Computed values

At the BEEF-vdW + harmonic transition-state theory on rescaled rev-vdW-DF2 geometries and vibrations level, O in-diffusion at Sc-terminated ScSi(010) (c shortest, b longest axis, 1.7 O nm⁻², surface minimum → subsurface minimum no more than 2.15 Å deep) (remark: not checked against measurements; run without spin, though it may be magnetic) shows a rate constant at 200 °C expressed as log₁₀(k/s⁻¹) of -13.2, a rate constant at 300 °C expressed as log₁₀(k/s⁻¹) of -8.7 and a rate constant at 400 °C expressed as log₁₀(k/s⁻¹) of -5.6.

At the r²SCAN level, the 14 Zn atoms in amorphous In-Ga-Zn oxide (In:Ga:Zn = 3:1:1) (defect-free, quenched sample 6) (remark: such values missed their lab check; a learned potential made the glass) shows a site-averaged absolute value of C_Q for ⁶⁷Zn (all Zn sites) of 21.0 MHz and an average absolute nuclear quadrupole coupling constant (C_Q) of ⁶⁷Zn for the 11 sites with 4-fold oxygen coordination of 18.7 MHz.

According to PBEsol on HSE06 geometries, a Zn-for-Hf substitution (Zn$_{\mathrm{Hf}}$) in hafnon (HfSiO$_4$) (charge -1, spin 1/2, about Cs symmetry, nucleus: Zn with 6 O at 2.06 to 2.26 Å, part of the defect, 2.7 Å from the atom with the most spin) (remark: this charge is never the stable one; the isotropic part lacks core polarization) has an isotropic part of the zinc-67 hyperfine coupling of -3.46 MHz and a ⁶⁷Zn anisotropic hyperfine constant b (A∥ = a + 2b) of 0.96 MHz.

At the PBEsol on HSE06 geometries level, a Bi-for-Si substitution (Bi$_{\mathrm{Si}}$) in β-Si$_3$N$_4$ (charge 0, spin 1/2, about Cs symmetry, nucleus: Si with 4 N at 1.69 to 1.76 Å, 3.97 Å from the atom with the most spin) (remark: this charge is never the stable one; the isotropic part lacks core polarization) shows an isotropic ²⁹Si hyperfine parameter A$_{iso}$ of 2.73 MHz and an A$_{dip}$(²⁹Si) (A∥ = A$_{iso}$ + 2A_dip) of -0.90 MHz.

According to LDA, antipolar ZrO$_2$, orthorhombic, SG 61 (Pbca) (ε$_{xx}$ = ε$_{yy}$ = +3% referred to the polar phase's (101) plane, this phase's own lowest-energy orientation) (remark: not checked against measurements) has a theoretical E$_{gap}$ of 3.66 eV.

According to PW6B95-D3(BJ)//ωB97X-D3(BJ), the gas-phase oxidative addition RhCp + PH3 → RhH(PH2)Cp (remark: the same calculation in ωB97M-V missed its lab check on transition metals' reaction enthalpies) has a ΔH$_r$(T = 298 K) of -173.4 kJ mol⁻¹.

According to r²SCAN+rVV10, Cu$_2$O(111), starting from the clean surface, with 2.4 O per nm² each exchanged for 2 Cl (surface unit cell of 1.24 nm²) (remark: a rebuilt layer, which a real surface needn't reach) has a pre-modification mean Bader charge of surface Cu that becomes bonded to 1 added Cl of 0.53 e, a mean QTAIM (Bader) atomic charge of surface Cu in the modified surface, 1 added Cl attached of 0.55 e, a mean length of the intact back bonds to Cu, O before the modification (surface Cu bonded to 1 Cl of the added atoms) of 2.424 Å and a mean length of the intact back bonds to Cu, O after the modification (surface Cu bonded to 1 Cl of the added atoms) of 2.535 Å.

According to B3LYP-D4/C-PCM, the corner-site SiF-Si bond of a Si10 cluster model of H-terminated Si(111), oxidized in water by a H$_2$O$_2$ + NH$_3$ mixture (3 additional explicit water molecules, 1 M preassociated etchant, stepwise oxidation) (remark: this method missed its lab check) has a Gibbs free energy increase at 25 °C between the two points that define the ωB97M-V barrier of 46.1 kJ mol⁻¹.

At the r²SCAN level, vacancy-assisted diffusion of substitutional Zr on B sites in zinc blende BAs (path: the lowest for long-range travel, charge -2) (remark: not checked against measurements) shows an activation energy for migration of 2.84 eV.

According to RPBE//rev-vdW-DF2, atomic H adsorbed on Al-terminated θ-CuAl2(001) precovered with 16.4 H per nm² (1.83 nm² surface supercell) (remark: the same calculation in rev-vdW-DF2 missed its lab check on clean surfaces; the surface itself rearranges; may include a further rebuilding of the surface) has a formation energy E$_f$ with respect to gaseous H$_2$ of 0.08 eV.

According to r²SCAN on HSE06 geometries, the Ca-Sn pair (Ca$_{\mathrm{Hf}}$–Sn$_{\mathrm{Hf}}$) in monoclinic HfO$_2$ (charge -1, spin 1/2, about C1 symmetry, nucleus: O with 3 Hf at 2.05 to 2.13 Å, 4.93 Å from the atom with the most spin) (remark: this charge is never the stable one; the sign means little, as η is near 1) has a ¹⁷O quadrupole coupling constant of -0.53 MHz.

At the TASK level, the Si-for-C substitution in the near-interface region of the SiO$_2$/4H-SiC(1-100) stack (at a depth of 5.6 Å in the 4H-SiC from interface 1, site bound to 4 Si) (remark: one site in one model; the same calculation in HSE06 missed its lab check) shows an E$_t$ − E$_v$ (+1/0), 4H-SiC of 0.14 eV.

According to binary-encounter-Bethe (BEB) theory on G0W0 levels//ωB97X-D3(BJ), gaseous SnH3(NH2) (name: amidotrihydridotin) (remark: not checked against measurements) has a total ionisation cross section σ$_{ion}$ for 70 eV electrons of 8.15 Å², a total ionisation cross section σ$_{ion}$ for 100 eV electrons of 7.67 Å², a total ionisation cross section σ$_{ion}$ for 200 eV electrons of 5.80 Å², a total ionisation cross section σ$_{ion}$ for 500 eV electrons of 3.28 Å² and a total ionisation cross section σ$_{ion}$ for 1000 eV electrons of 1.95 Å².

According to LC-ωPBE-D3(BJ)/SMD//B3LYP-D4, the aqueous cleavage of the Si-N bond of Si(SiH3)2(NH2)-NHSiH3 (a cluster model of silicon-rich nitride) by F⁻ (3 additional explicit H₂O, etchant at 1 mol L⁻¹, associative reaction path) (remark: this method missed its lab check) has a relative Gibbs energy of the pre-reactive complex (25 °C, separated reactants as zero) of 29.2 kJ mol⁻¹, a ΔG$_{TS1}$ relative to the sum of the isolated reactants (Si–F bond making, T = 25 °C) of 45.8 kJ mol⁻¹, a Gibbs free energy of the first intermediate (adduct) relative to the separated reactants at 25 °C of 47.2 kJ mol⁻¹, a relative free energy of the second transition structure (H transfer) at 25 °C, with the sum of the isolated reactants set to zero of 73.6 kJ mol⁻¹, a Gibbs free energy change from the separated reactants to the second intermediate, an adduct, at 25 °C of 75.5 kJ mol⁻¹ and a relative Gibbs energy of the post-reaction complex (25 °C, separated reactants as zero) of 25.1 kJ mol⁻¹.

At the r²SCAN-D4/SMD//B3LYP-D4 level, the aqueous cleavage of the Si-O bond of Si(CH3)(OH)2-OSiH3 (a cluster model of a low-k organosilicate) by HF (6 further explicit waters, etchant at 1 mol/L, associative path) (remark: this method missed its lab check; the change with temperature is unreliable) shows a log₁₀(k$_{TST}$/s⁻¹) per bond (80 °C, [etchant] = 1 M) of 3.1.

At the transition-state theory on PBEsol level, a single Mo adatom on Cu(111) with Mn in a quarter of its top layer (remark: not checked against measurements; a lower route may have been missed; functionals disagree on its spin; the added element's arrangement is assumed) shows a rate constant k$_{hop}$(25 °C) per path, easiest direction of 2.5e-08 s⁻¹, a rate constant k$_{hop}$(100 °C) per path, easiest direction of 0.00028 s⁻¹, a rate constant k$_{hop}$(250 °C) per path, easiest direction of 12 s⁻¹ and a rate constant k$_{hop}$(400 °C) per path, easiest direction of 4400 s⁻¹.

According to HSE06 on r²SCAN geometries, an O atom (bonded to 2 Ga and 2 Zn at 1.91 to 2.05 Å) in a-InGaZnO (In:Ga:Zn = 1:1:2) (pristine structure from quench run 7) (remark: such values missed their lab check; a learned potential made the glass) has a C_Q(¹⁷O) of -1.20 MHz.

At the RPBE level, Ru/Ni(111) (single adatom, 1.5% biaxial compression) (remark: the same calculation in r2SCAN+rVV10 missed its lab check on metal adatoms) shows a ΔE$_{ads}$ from the free atom (negative = exothermic) of -3.938 eV.

According to ωB97M-V//r²SCAN+rVV10, the reaction Mg* + 2 F* + 2 SiCl4(g) → Mg vacancy + MgCl2(g) + 2 SiFCl3(g) at a top Mg atom (originally bonded to 3 O and 3 F) on fluorinated MgO(111), with 13.1 F per nm² (1.22 nm² cell) (remark: r2SCAN+rVV10 missed its lab check on which materials etch) has a net reaction energy per atom removed of 5.50 eV.

According to PBEsol on rescaled r²SCAN geometries, cleavage along a (111) plane doped with Ti at Ir sites in Ir (Fm-3m) (1 Ti per 4 primitive in-plane unit cells (planar density 3.91 × 10¹⁴ cm⁻²), electrically neutral cell, fracture plane between layers initially 2.22 Å apart) (remark: not checked against measurements) has a relaxed work of separation W$_{sep}$ (both surfaces combined) of 5.57 J m-2.

At the rev-vdW-DF2 level, CO adsorbed on CsCl-type RuSi(110), Ru/Si termination, O precoverage 12.3 nm⁻² (0.97 nm² surface supercell) (remark: the surface itself rearranges; the layer rearranges into a lower form than its reference; the search may have missed a lower arrangement of the layer; may include a further rebuilding of the surface) shows a d(C_ads–Ru_surf), shortest of 1.88 Å and an intra-adsorbate C–O bond length of 1.16 Å.

At the GGA-PBEsol level, ferroelectric orthorhombic HfO$_2$ (space group Pca21) with 3.12% of the anion sites occupied by N and 3.12% by H (stress-free Hf$_{32}$O$_{60}$N$_2$H$_2$ supercell, uniform ferroelectric switching through the tetragonal phase) (remark: not checked against measurements) shows a polarisation switching barrier of 73.8 meV per formula unit, an energy difference between the reversed and initial states at fixed dopant positions of 14.6 meV per formula unit and a ½ΔP on switching, c-axis component of 51.0 μC/cm2.

At the r²SCAN on r²SCAN+rVV10 geometries level, a surface Rh atom (bonded to 9 Rh, and to C of the adsorbate; 0.1 Å above the adsorbate-free surface's top heavy atom) beside the adsorbed product of the step OMe* → O* + CH3* (earlier: OMe is adsorbed alone) on uncovered (111) face of rhodium (coverage 1.01 × 10¹⁴ cm⁻²) (remark: the product may have lower forms) shows a ground-state QTAIM charge of Rh of 0.06 e and a final-state Bader charge of Rh, including the core-hole charge of -0.08 e.

At the ωB97X-D3(BJ) level, the gas-phase protonolysis TS for Pt(CH$_3$O)$_2$F$_4$ + CH$_3$OH → Pt(CH$_3$O)$_3$F$_3$ + HF (triplet pathway) shows a length of the forming H–F bond of 0.94 Å and a Mayer bond order between the bond-forming H and F atoms of 0.92.

According to DD-PBE0 on HSE06 geometries, Ga on Hf's site next to W on Hf's site in HfZrO4 (Pc) (polar orthorhombic phase, Hf and Zr in alternate (001) planes, charge -2, spin 3/2, about C1 symmetry, nucleus: Hf with 7 O at 2.04 to 2.26 Å, 3.43 Å from the atom with the most spin) has a spin-up minus spin-down electron count in the atom's Voronoi cell of 0.007 electrons.

At the HSE level, Pt on Si's site in 3C-SiC (F-43m) (3C polytype, charge 0, spin 1, about Cs symmetry, nucleus: C with 3 Si at 1.84 to 1.88 Å and 1 Pt at 2.04 Å, 2.04 Å from the atom with the most spin, mean of 2 alike) (remark: the ground state is unsure) shows a principal ¹³C hyperfine coupling constant of smallest magnitude of -0.48 MHz, a ¹³C hyperfine tensor eigenvalue with the second-largest absolute value of 4.26 MHz, a principal ¹³C hyperfine coupling constant of largest magnitude of 25.2 MHz and a core polarisation term of the ¹³C isotropic HFCC of -10.3 MHz.

At the ωB97M-V/SMD//B3LYP-D4 level, the wet-etch scission of the Si-N bond in the silicon-rich nitride cluster Si(SiH$_3$)$_2$(NH$_2$)-NHSiH$_3$ by H$_3$PO$_4$ (3 additional explicit H₂O, etchant at 1 mol L⁻¹, associative reaction path) (remark: this method missed its lab check; rough, as its top isn't a saddle; ωB97M-V's Si-N barriers are far below those from measured etch rates) shows a Gibbs free energy barrier at 25 °C (largest rise from the reactants or any preceding minimum) of 19.1 kJ mol⁻¹, a log₁₀(k$_{TST}$/s⁻¹) per bond (25 °C, [etchant] = 1 M) of 9.5 and a decimal logarithm of the second-order Eyring rate coefficient per bond in dm³ mol⁻¹ s⁻¹ at 25 °C and infinite dilution of 9.5.

According to PBEsol on r²SCAN geometries, Sb diffusion via vacancies in AlOs (Pm-3m) (substitutional on the Os site, paired with V_Os) (remark: the same calculation in r2SCAN missed its lab check; an upper bound) has a diffusion activation energy at constant vacancy concentration of 2.95 eV.

At the r²SCAN+rVV10 level, WS2 (P63/mmc) (2H polytype, in tension along [2-1-10], other stresses relaxed) (remark: the structure may change to another form before the highest stress) shows a transverse strain perpendicular to the loading direction and to [0001] at 15.3% tensile strain of -4.7 %, a transverse strain perpendicular to the loading direction and to [0001] at 15.6% tensile strain of -4.8 %, a transverse strain perpendicular to the loading direction and to [0001] at 15.9% tensile strain of -5.0 %, a transverse strain perpendicular to the loading direction and to [0001] at 16.2% tensile strain of -5.2 %, a transverse strain perpendicular to the loading direction and to [0001] at 16.6% tensile strain of -5.2 % and a transverse strain perpendicular to the loading direction and to [0001] at 16.9% tensile strain of -5.5 %.

At the RPBE//r²SCAN+rVV10 level, the reaction OH* + HCOOH → O2CH* + H2O (surface group's replacement) on amorphous InGaZnO$_4$ with a surface OH density of 6.9 nm⁻² (1.16 nm² surface cell) (remark: not checked against measurements; no saddle was found; one patch of a glass that a learned potential made; the barrier from the intact adsorbed state is unknown) shows an overall ΔE‡ including the desorption step (greatest rise from any state to any that follows it) of 0.00 eV.

At the LAK on r²SCAN geometries level, a Zn atom (bonded to 4 O; 3.77 Å from the defect) at an O vacancy holding two H (charge +2; as one H on metal and a hydroxyl; the missing O was bonded to 4 Zn; nearest metals Zn at 1.9 Å, Zn at 1.9 Å, Zn at 2.0 Å, Zn at 2.0 Å and Ga at 3.6 Å) in amorphous In-Ga-Zn oxide (In:Ga:Zn = 5:1:6) (remark: such values missed their lab check; a learned potential made the glass) shows a QCC C_Q for Zn-67 of 9.5 MHz.

At the HSE level, the Si-vacancy pair (Si$_{\mathrm{Ga}}$–Va$_{\mathrm{Ga}}$) in zinc blende GaP (F-43m) (charge +1, spin 3/2, about Cs symmetry, nucleus: Si with 4 P at 2.26 to 2.29 Å, part of the defect, 5.97 Å from the atom with the most spin) (remark: the ground state is unsure) shows a spin-up minus spin-down electron count in the atom's Voronoi cell of 0.016 electrons, a p-projected spin magnetization within the atom's PAW sphere of 0.001 electrons and an atomic d spin population ρ$_d$ (PAW sphere) of 0.002 electrons.